DFT results

1. amorphous SiO₂ surface with an OH density of 4.1 nm⁻², bis(2,4-dimethylpentadienyl)ruthenium adsorbed on a full inhibitor layer of acetic acid (bound by AcOH + OH* → C2H3O2* + H2O; 3.4 per nm²), less one molecule per cell,, 1.45 nm² supercell: transition-state theory on HSE06-D3(BJ)//r2SCAN+rVV10 (remark: not checked against measurements; one patch of a glass that a learned potential made; the slab has a lower form; with estimated vibrations) Arrhenius activation energy of molecular desorption (250 °C) 0.75 eV, log10 of the rate constant of molecular desorption in s⁻¹ (150 °C) 9.9, log10 of the rate constant of molecular desorption in s⁻¹ (250 °C) 11.7, log10 of the rate constant of molecular desorption in s⁻¹ (350 °C) 12.8
2. pristine Ru(0001), RuO4 adsorbed on a full inhibitor layer of trimethoxy(propyl)silane (bound by Si(nPr)(OMe)3 → SiC6H15O3* + ½ H2; 1.9 per nm²), less one molecule per cell,, 1.57 nm² supercell: transition-state theory on r2SCAN+rVV10 (remark: not checked against measurements; with estimated vibrations) Arrhenius activation energy of molecular desorption (250 °C) 4.76 eV, log10 of the prefactor of molecular desorption in s⁻¹ (250 °C) 17.7, log10 of the rate constant of molecular desorption in s⁻¹ (150 °C) -39.0, log10 of the rate constant of molecular desorption in s⁻¹ (250 °C) -28.1, log10 of the rate constant of molecular desorption in s⁻¹ (350 °C) -20.8
3. clean (100) surface of TiN, tetrakis(dimethylamido)molybdenum adsorbed on a full inhibitor layer of acetic acid (bound by AcOH → C2H3O2* + ½ H2; 5.6 per nm²), less one molecule per cell,, 1.78 nm² supercell: transition-state theory on optB88-vdW//r2SCAN+rVV10 (remark: not checked against measurements; its electronic state is in doubt; with estimated vibrations) Arrhenius activation energy of molecular desorption (250 °C) 1.20 eV, log10 of the rate constant of molecular desorption in s⁻¹ (150 °C) 4.3, log10 of the rate constant of molecular desorption in s⁻¹ (250 °C) 7.0, log10 of the rate constant of molecular desorption in s⁻¹ (350 °C) 8.9
4. amorphous Al₂O₃ surface with an OH density of 7.2 nm⁻², benzenethiol adsorbed, 1.11 nm² supercell: transition-state theory on optB88-vdW//r2SCAN+rVV10 (remark: not checked against measurements; one patch of a glass that a learned potential made; the slab has a lower form) Arrhenius activation energy of molecular desorption (250 °C) 1.06 eV, log10 of the rate constant of molecular desorption in s⁻¹ (150 °C) 4.9, log10 of the rate constant of molecular desorption in s⁻¹ (250 °C) 7.3, log10 of the rate constant of molecular desorption in s⁻¹ (350 °C) 8.9, log10 of the rate constant of molecular desorption in s⁻¹ (450 °C) 10.1
5. amorphous Si3N4 with 4.3 NH2 and 4.3 NH per nm², bis(ethylcyclopentadienyl)ruthenium adsorbed on a full inhibitor layer of butanoic acid (bound by nPrCOOH + NH2* → C4H7O2* + NH3; 4.3 per nm²), less one molecule per cell,, 1.16 nm² cell: transition-state theory on rev-vdW-DF2//r2SCAN+rVV10 (remark: not checked against measurements; one patch of a glass that a learned potential made; the slab has a lower form; with estimated vibrations) Arrhenius activation energy of molecular desorption (250 °C) 0.57 eV, log10 of the rate constant of molecular desorption in s⁻¹ (150 °C) 11.4, log10 of the rate constant of molecular desorption in s⁻¹ (250 °C) 12.7
6. pristine W(110), bis(ethylbenzene)molybdenum adsorbed on a full inhibitor layer of butanethiol (bound by BuSH → C4H9* + S* + ½ H2; 2.7 per nm²), 1.48 nm² supercell: transition-state theory on optB88-vdW//r2SCAN+rVV10 (remark: not checked against measurements; a structure isn't fully relaxed; with estimated vibrations) Arrhenius activation energy of molecular desorption (250 °C) 1.04 eV, log10 of the rate constant of molecular desorption in s⁻¹ (150 °C) 6.0, log10 of the rate constant of molecular desorption in s⁻¹ (250 °C) 8.4, log10 of the rate constant of molecular desorption in s⁻¹ (350 °C) 10.0
7. AlN(0001), with NH2 on three in four of the top Al atoms and NH3 on the rest, bis(cyclopentadienyl)ruthenium adsorbed, 1.00 nm² cell: transition-state theory on optB88-vdW//r2SCAN+rVV10 (remark: not checked against measurements; the polar slab has an unscreened field) Arrhenius activation energy of molecular desorption (250 °C) 0.54 eV, log10 of the rate constant of molecular desorption in s⁻¹ (150 °C) 9.8, log10 of the rate constant of molecular desorption in s⁻¹ (250 °C) 11.1, log10 of the rate constant of molecular desorption in s⁻¹ (350 °C) 11.9, log10 of the rate constant of molecular desorption in s⁻¹ (450 °C) 12.4
8. unpassivated a-HfO₂ slab without adsorbates, MoO2Cl2 adsorbed on a full inhibitor layer of butanethiol (bound by BuSH → C4H9S* + H*; 0.8 per nm²), 1.19 nm² supercell: transition-state theory on rev-vdW-DF2//r2SCAN+rVV10 (remark: not checked against measurements; one patch of a glass that a learned potential made; with estimated vibrations) Arrhenius activation energy of molecular desorption (400 °C) 2.01 eV, log10 of the rate constant of molecular desorption in s⁻¹ (250 °C) -0.7, log10 of the rate constant of molecular desorption in s⁻¹ (400 °C) 3.6, log10 of the rate constant of molecular desorption in s⁻¹ (550 °C) 6.3
9. pristine Mo(110), MoO2Cl2 adsorbed on a full inhibitor layer of 1,2,4-triazole (bound by triazole → C2H3N3*; 2.6 per nm²), less one molecule per cell,, 1.54 nm² supercell: transition-state theory on rev-vdW-DF2//r2SCAN+rVV10 (remark: not checked against measurements; with estimated vibrations) Arrhenius activation energy of molecular desorption (400 °C) 4.53 eV, log10 of the rate constant of molecular desorption in s⁻¹ (250 °C) -25.5, log10 of the rate constant of molecular desorption in s⁻¹ (400 °C) -15.7, log10 of the rate constant of molecular desorption in s⁻¹ (550 °C) -9.6
10. bare Cu(111), ethanol adsorbed, 0.88 nm² cell: transition-state theory on rev-vdW-DF2//r2SCAN+rVV10 (remark: this method missed its lab check on desorption) Arrhenius activation energy of molecular desorption (250 °C) 0.37 eV, log10 of the rate constant of molecular desorption in s⁻¹ (150 °C) 11.5, log10 of the rate constant of molecular desorption in s⁻¹ (250 °C) 12.3, log10 of the rate constant of molecular desorption in s⁻¹ (350 °C) 12.9
11. hydroxylated m-ZrO₂(1̄11) slab carrying 4.5 bridging OH per nm², tricarbonyl(trimethylenemethane)ruthenium adsorbed on a full inhibitor layer of butanal (bound by butanal + H* → C4H9O*; 3.0 per nm²), 1.33 nm² supercell: transition-state theory on r2SCAN+rVV10 (remark: not checked against measurements; with estimated vibrations) Arrhenius activation energy of molecular desorption (250 °C) 0.48 eV, log10 of the prefactor of molecular desorption in s⁻¹ (250 °C) 17.6, log10 of the rate constant of molecular desorption in s⁻¹ (150 °C) 11.8, log10 of the rate constant of molecular desorption in s⁻¹ (250 °C) 12.9